Calculated properties

[LAK on r2SCAN geometries] amorphous InGaZnO4 quenched at 3 K/ps, H atom (neighbours Ga at 1.61 Å (which has 3 O), In at 1.99 Å (5 O); nearest O at 2.52 and 2.74 Å) at an O vacancy holding one H (charge +1; as H on metal; the missing O was bonded to 2 In and 1 Ga; nearest metals Ga at 1.8 Å, In at 2.0 Å, In at 2.4 Å, Zn at 3.2 Å and Zn at 3.3 Å) (remark: such values missed their lab check, which had only other elements; a learned potential made the glass): quadrupole coupling C_Q of ²H = 0.077 MHz, field-gradient asymmetry η = 0.36